| crystal | case | theory | remark | vacuum level shift relative to the unmodified surface, referenced to the electrostatic potential deep in the slab [eV] |
|---|---|---|---|---|
| F-modified alpha-Al$_2$O$_3$(0001) carrying 15.3 bridging F per nm², after each of 2.2 O per nm² was replaced by 2 F | 1.37 nm² cell | HSE06//r²SCAN+rVV10 | a rebuilt layer, which a real surface needn't reach | 0.58 |
| α-cristobalite SiO$_2$(101) precovered with 4.9 F/nm², with 1.2 O/nm² each then replaced by 2 F | 1.63 nm² cell | r²SCAN+rVV10 | - | 0.06 |
| initially bare rutile TiO$_2$(110) surface at HBr coverage of 7.8 nm⁻² | 1.15 nm² cell | HSE06//r²SCAN+rVV10 | sensitive to the slab's thickness | 1.25 |
| initially bare monoclinic HfO2(-111), after replacing 3.1 O per nm² by 2 Cl each | 1.31 nm² cell | HSE06//r²SCAN+rVV10 | - | 1.17 |
| (2×1) Si(100) with Cl on every dimer atom, one each, after 3.4 nm⁻² of the Cl is displaced by F | 1.18 nm² cell | HSE06//r²SCAN+rVV10 | r2SCAN+rVV10 missed its lab check on level shifts | 0.24 |
| fluorinated wurtzite ZnO(0001) (5.6 bridging F/nm²) after adsorption of 0.9 HF/nm² | 1.08 nm² cell | r²SCAN+rVV10 | a rebuilt layer, which a real surface needn't reach; the polar slab has an unscreened field | -0.24 |
| monolayer MoS$_2$ + 1.4 H/nm² adsorbed | 1.40 nm² cell | rev-vdW-DF2//r²SCAN+rVV10 | - | -0.30 |
| β-Si$_3$N$_4$ (10$\bar{1}$0) facet taken from the bare state to a loading of 1.5 adsorbed HCl per nm² | 1.32 nm² cell | rev-vdW-DF2//r²SCAN+rVV10 | a rebuilt layer, which a real surface needn't reach | -0.42 |
| AlN(10-10), with one NH2 on each top Al and one H on each top N, after replacing 6.5 NH2 per nm² by Cl | 0.93 nm² cell | RPBE//r²SCAN+rVV10 | - | 2.37 |
| reorganized amorphous InGaZnO$_4$ surface with OH termination after HF adsorption to a coverage of 6.9 nm⁻² | 1.16 nm² cell | RPBE//r²SCAN+rVV10 | a rebuilt layer, which a real surface needn't reach; one patch of a glass that a learned potential made | 0.47 |